First-principles data

- α-cristobalite SiO₂(101) surface with 4.9 single silanol groups/nm², reaction O-H* + BCl3 + NH3 → O-BCl2* + NH3·HCl (first ligand exchange), A_cell = 1.63 nm²: HSE06-D3(BJ)//r²SCAN+rVV10 (remark: not checked against measurements) E_coads of both molecules prior to reaction, negative for binding -1.43 eV, ΔE (separated reactants → adsorbed products, before desorption) -2.34 eV